| formula | case | functional | remark | result |
|---|---|---|---|---|
| near-interface Si vacancy, HfO₂/SiO₂ on (001) Si₀.₇₅Ge₀.₂₅ strained to the Si lattice | Si₀.₇₅Ge₀.₂₅ side, 3.1 Å from interface 1, i.e. the upper (001) face of Si₀.₇₅Ge₀.₂₅ meeting SiO₂ | HSE06 | one site in one model; the defect moves or rebonds away from this site; this method missed its lab check | transition level above valence band of Si0.75Ge0.25 (0/-2) 0.34 eV |
| a Si vacancy with added H near the interface of SiO2 on Si0.75Ge0.25(001) strained to Si | 0.9 Å into the Si0.75Ge0.25 from interface 1 | r2SCAN | one site in one model; one charge is only metastable; the passivant doesn't stay bonded at the defect; the defect moves or rebonds away from this site; includes a wider rearrangement of the stack; the same calculation in HSE06 missed its lab check | transition level above valence band of Si0.75Ge0.25 (+1/0) -0.17 eV |
| Si vacancy near the interface of pseudomorphic Si₀.₇₅Ge₀.₂₅ on Si(001) | in the silicon, 3.4 Å away from interface 1 | HISS | one site in one model; one charge is only metastable; the same calculation in HSE06 missed its lab check | transition level above valence band of Si0.75Ge0.25 (+2/+1) -0.09 eV |